DFT results

Q: What does SCAN give for Au3NbTe4 (space group No. 215)?
A: The effective mass of electrons is 0.57 m₀.

Task: estimate the PET-OMat-S (machine-learned potential) result for Sc3Pb (space group No. 221).
Answer: incompressibility 54 GPa

Q: What does DFT (r2SCAN) give for BAlPSb (space group No. 160)?
A: The softest optical mode frequency at q = 0 (negative if unstable) is 104.5 cm^-1, the average κL at 300 K is 83.23 W m-1 K-1, the lattice contribution to the thermal conductivity normal to the c axis at 300 K is 94.18 W m-1 K-1, the c-axis lattice thermal conductivity at 300 K is 61.34 W m-1 K-1 and the isotropic average of the lattice thermal conductivity tensor at 300 K in the absence of isotopic disorder is 86.95 W m-1 K-1.

Task: estimate the DFT (PBEsol) result for Pb4SSeTe2 (space group No. 166).
Answer: modulus of rigidity (Hill average) 28.64 GPa, Hill Young's modulus EH 72.21 GPa, c11 87.11 GPa, c12 25.67 GPa and c13 39.09 GPa